DFT results

the gas-phase reaction NbF4(NEtMe) → NbF4 + NEtMe | a collision-limit estimate on CCSD(T)//PBE0-D3(BJ) (remark: not checked against measurements) | upper limit of log10 k∞ (k∞ in s⁻¹) at 200 °C -14.7 | upper limit of log10 k∞ (k∞ in s⁻¹) at 300 °C -8.7 | upper limit of log10 k∞ (k∞ in s⁻¹) at 400 °C -4.5
gas-phase reaction ZnMe(NEt2) → ZnMe + NEt2 | a collision-limit estimate on ωB97M-V//PBE0-D3(BJ) (remark: not checked against measurements) | upper limit of log10 k∞ (k∞ in s⁻¹) at 200 °C -14.2 | upper limit of log10 k∞ (k∞ in s⁻¹) at 300 °C -8.4 | upper limit of log10 k∞ (k∞ in s⁻¹) at 400 °C -4.4
gas-phase reaction PdBr2 → PdBr + Br | a collision-limit estimate on ωB97M(2)//PBE0-D3(BJ) (remark: not checked against measurements; a ground state's spin is unsure) | upper limit of log10 k∞ (k∞ in s⁻¹) at 200 °C -4.4 | upper limit of log10 k∞ (k∞ in s⁻¹) at 300 °C -0.9 | upper limit of log10 k∞ (k∞ in s⁻¹) at 400 °C 1.6
gas-phase reaction TiCp(OtBu)3 → TiCp(OtBu)2 + OtBu | a collision-limit estimate on ωB97M(2)//PBE0-D3(BJ) (remark: not checked against measurements) | upper limit of log10 k∞ (k∞ in s⁻¹) at 200 °C -19.6 | upper limit of log10 k∞ (k∞ in s⁻¹) at 300 °C -12.5 | upper limit of log10 k∞ (k∞ in s⁻¹) at 400 °C -7.6
gas-phase reaction Ti(NHMe)(NMe2)3 → Ti(NMe2)3 + NHMe | a collision-limit estimate on CCSD(T)//PBE0-D3(BJ) (remark: not checked against measurements) | upper limit of log10 k∞ (k∞ in s⁻¹) at 200 °C -21.5 | upper limit of log10 k∞ (k∞ in s⁻¹) at 300 °C -14.5 | upper limit of log10 k∞ (k∞ in s⁻¹) at 400 °C -9.5
gas-phase reaction Ta(O)Et3 → Ta(O)Et2 + Et | a collision-limit estimate on PBE0-D3(BJ) (remark: not checked against measurements) | upper limit of log10 k∞ (k∞ in s⁻¹) at 200 °C -13.9 | upper limit of log10 k∞ (k∞ in s⁻¹) at 300 °C -8.1 | upper limit of log10 k∞ (k∞ in s⁻¹) at 400 °C -4.0
gas-phase reaction ScCl2(OtBu) → ScCl2 + OtBu | a collision-limit estimate on PBE0-D3(BJ) (remark: not checked against measurements) | upper limit of log10 k∞ (k∞ in s⁻¹) at 200 °C -34.7 | upper limit of log10 k∞ (k∞ in s⁻¹) at 300 °C -25.4 | upper limit of log10 k∞ (k∞ in s⁻¹) at 400 °C -18.9
the gas-phase reaction Ru(CO)4(SMe2) → Ru(CO)3(SMe2) + CO | a collision-limit estimate on ωB97M-V//PBE0-D3(BJ) (remark: not checked against measurements) | upper limit of log10 k∞ (k∞ in s⁻¹) at 200 °C 5.5 | upper limit of log10 k∞ (k∞ in s⁻¹) at 300 °C 7.6 | upper limit of log10 k∞ (k∞ in s⁻¹) at 400 °C 9.2
gas-phase reaction Hf(NMe2)3(NiPr2) → Hf(NMe2)3 + NiPr2 | a collision-limit estimate on r2SCAN-D4//PBE0-D3(BJ) (remark: not checked against measurements) | upper limit of log10 k∞ (k∞ in s⁻¹) at 200 °C -19.4 | upper limit of log10 k∞ (k∞ in s⁻¹) at 300 °C -12.4 | upper limit of log10 k∞ (k∞ in s⁻¹) at 400 °C -7.6
gas-phase reaction InCl2(hmds) → InCl2 + hmds, hmds: bis(trimethylsilyl)amido | a collision-limit estimate on CCSD(T)//PBE0-D3(BJ) (remark: not checked against measurements) | upper limit of log10 k∞ (k∞ in s⁻¹) at 200 °C -16.1 | upper limit of log10 k∞ (k∞ in s⁻¹) at 300 °C -9.7 | upper limit of log10 k∞ (k∞ in s⁻¹) at 400 °C -5.1
gas-phase reaction Ag(EtCp) → Ag + EtCp | a collision-limit estimate on ωB97M-V//PBE0-D3(BJ) (remark: not checked against measurements) | upper limit of log10 k∞ (k∞ in s⁻¹) at 200 °C 0.8 | upper limit of log10 k∞ (k∞ in s⁻¹) at 300 °C 3.6 | upper limit of log10 k∞ (k∞ in s⁻¹) at 400 °C 5.5
gas-phase reaction [CoCl2]2 → 2 CoCl2 | a collision-limit estimate on ωB97M-V//PBE0-D3(BJ) (remark: not checked against measurements; spin-contaminated; a ground state's spin is unsure) | upper limit of log10 k∞ (k∞ in s⁻¹) at 200 °C 3.6 | upper limit of log10 k∞ (k∞ in s⁻¹) at 300 °C 6.0 | upper limit of log10 k∞ (k∞ in s⁻¹) at 400 °C 7.7